DFT results

When Sr₂MnCu₃As₄ (space group #115) is calculated with PBEsol+DMFT (remark: not the ground state), the largest long-lived d-shell local moment in the paramagnetic state is 3.648 Bohr magnetons and the largest instantaneous d-electron local moment is 3.756 Bohr magnetons.
When HCoOCl(11-20) (space group #186) (8.2 Å slab) is calculated with PBEsol+DMFT, the largest long-lived d-shell local moment in the paramagnetic state is 2.895 Bohr magnetons and the largest instantaneous d-electron local moment is 2.913 Bohr magnetons.
When substitutional Ge on the In site in InNbO₄ (space group #30) (substituted fraction x = 1/4) is calculated with PBEsol+DMFT, the largest long-lived d-shell local moment in the paramagnetic state is 0.182 Bohr magnetons and the largest instantaneous d-electron local moment is 1.369 Bohr magnetons.
When Na2Pd3O4 (space group Immm) is calculated with PBEsol+DMFT, the largest long-lived d-shell local moment in the paramagnetic state is 0.024 Bohr magnetons and the largest instantaneous d-electron local moment is 0.864 Bohr magnetons.
We ran PBEsol+DMFT on substitutional Cu on the As site (6-fold site) in As₂Se₃ (space group #12) (substituted fraction x = 1/12) and found that its largest long-lived d-shell local moment in the paramagnetic state is 0.011 Bohr magnetons and its largest instantaneous d-electron local moment is 0.198 Bohr magnetons.
We ran PBEsol+DMFT on Y₂Co₂Ga (space group #12) and found that its largest long-lived d-shell local moment in the paramagnetic state is 0.300 Bohr magnetons and its largest instantaneous d-electron local moment is 1.450 Bohr magnetons.
When NbCrC₂ (space group #123) is calculated with PBEsol+DMFT, the largest long-lived d-shell local moment in the paramagnetic state is 1.426 Bohr magnetons, the largest instantaneous d-electron local moment is 2.297 Bohr magnetons and the quasiparticle mass enhancement 1/Z is 2.948.
We ran PBEsol+DMFT on LaMoO₄(010) (space group #15) (11.4 Å slab) and found that its largest long-lived d-shell local moment in the paramagnetic state is 1.754 Bohr magnetons and its largest instantaneous d-electron local moment is 2.132 Bohr magnetons.
When Pt₄NiCu₄ (space group #139) is calculated with PBEsol+DMFT, the largest long-lived d-shell local moment in the paramagnetic state is 0.208 Bohr magnetons, the largest instantaneous d-electron local moment is 1.032 Bohr magnetons and the quasiparticle mass enhancement 1/Z is 1.135.
We ran PBEsol+DMFT on MnRu₃In₄Sn₄ (space group #75) and found that its largest long-lived d-shell local moment in the paramagnetic state is 2.872 Bohr magnetons and its largest instantaneous d-electron local moment is 3.175 Bohr magnetons.
We ran PBEsol+DMFT on Sr3MnN3 (space group Cmcm) and found that its largest long-lived d-shell local moment in the paramagnetic state is 2.046 Bohr magnetons and its largest instantaneous d-electron local moment is 2.489 Bohr magnetons.
We ran PBEsol+DMFT on Fe₆Pt₅Ni (space group #71) and found that its largest long-lived d-shell local moment in the paramagnetic state is 2.634 Bohr magnetons and its largest instantaneous d-electron local moment is 2.846 Bohr magnetons.
We ran PBEsol+DMFT on a neutral Ti-site vacancy (site 2 of 2) in Ti₃CrC₄ (space group #166) (cell size N_atoms = 32) and found that its largest long-lived d-shell local moment in the paramagnetic state is 0.676 Bohr magnetons and its largest instantaneous d-electron local moment is 1.999 Bohr magnetons.
We ran PBEsol+DMFT on YMn₂B₂(100) (space group #139) (5.1 Å slab) and found that its largest long-lived d-shell local moment in the paramagnetic state is 2.881 Bohr magnetons and its largest instantaneous d-electron local moment is 3.199 Bohr magnetons.
When Ir₂MnTe₆ (space group #12) is calculated with PBEsol+DMFT, the largest long-lived d-shell local moment in the paramagnetic state is 3.218 Bohr magnetons and the largest instantaneous d-electron local moment is 3.442 Bohr magnetons.
When Fe₂Co₂Al(0001) (space group #166) (12.4 Å slab) is calculated with PBEsol+DMFT, the largest long-lived d-shell local moment in the paramagnetic state is 2.623 Bohr magnetons and the largest instantaneous d-electron local moment is 2.792 Bohr magnetons.
We ran PBEsol+DMFT on CrCo₄(001) (space group #87) (6.9 Å slab) and found that its largest long-lived d-shell local moment in the paramagnetic state is 3.305 Bohr magnetons and its largest instantaneous d-electron local moment is 3.651 Bohr magnetons.
We ran PBEsol+DMFT on CsCl-type RuAl and found that its largest long-lived d-shell local moment in the paramagnetic state is 0.124 Bohr magnetons and its largest instantaneous d-electron local moment is 1.411 Bohr magnetons.
When YMn₂Ge₂ (space group #139) is calculated with PBEsol+DMFT, the largest long-lived d-shell local moment in the paramagnetic state is 3.134 Bohr magnetons and the largest instantaneous d-electron local moment is 3.390 Bohr magnetons.
When BaV₂F₆ (space group #162) is calculated with PBEsol+DMFT (remark: not the ground state), the largest long-lived d-shell local moment in the paramagnetic state is 2.972 Bohr magnetons and the largest instantaneous d-electron local moment is 3.006 Bohr magnetons.
When a neutral Te self-interstitial in BaFeTeO₆ (space group #149) (cell size N_atoms = 27) is calculated with PBEsol+DMFT, the largest long-lived d-shell local moment in the paramagnetic state is 4.650 Bohr magnetons and the largest instantaneous d-electron local moment is 4.685 Bohr magnetons.
We ran PBEsol+DMFT on substitutional Co on the Fe site in Mn₃FeAl₄ (space group #123) (substituted fraction x = 1/4) and found that its largest long-lived d-shell local moment in the paramagnetic state is 2.176 Bohr magnetons and its largest instantaneous d-electron local moment is 2.700 Bohr magnetons.
When ScMnRuSi₂(100) (space group #119) (5.8 Å slab) is calculated with PBEsol+DMFT, the largest long-lived d-shell local moment in the paramagnetic state is 3.366 Bohr magnetons and the largest instantaneous d-electron local moment is 3.532 Bohr magnetons.
We ran PBEsol+DMFT on substitutional Sb on the Mo site in MoVSe₂Te₂ (space group #156) (substituted fraction x = 1/4) and found that its largest long-lived d-shell local moment in the paramagnetic state is 0.794 Bohr magnetons and its largest instantaneous d-electron local moment is 1.997 Bohr magnetons.